Crystal  Symmetry  Case  Method  Result
MgAu2O4  C2221  -  Meep, on r2SCAN with the gap of HSE06  wire-grid extinction ratio at 193 nm 21.0 dB; wire-grid transmittance at 193 nm 28 %
Ta2V4O9  P-3c1  temperature: 300  r2SCAN  share of the heat-carrying phonons' scattering that is by four-phonon collisions at 300 K by the Boltzmann equation in r2SCAN 2.6 %; free path beyond which half of the heat is carried at 300 K by the Boltzmann equation in r2SCAN 102.4 nm
Li7MgCu4Ge3Si  R3m  (0001)-oriented surface  r2SCAN+rVV10  surface energy 0.9 J/m²
CoTaO4  P-421m  (100)-oriented surface, NSP calculation  r2SCAN  surface energy 1.6 J/m²